DFT results

formula  symmetry  functional  result
hexagonal vanadium diboride  -  RPBE  electronic DOS in a window of about ±0.4 eV centered on the Fermi energy 0.389 states/eV per atom
CsAu3S2  P-3m1  SCAN  harmonic average of the effective mass of holes over crystal directions 0.567 m₀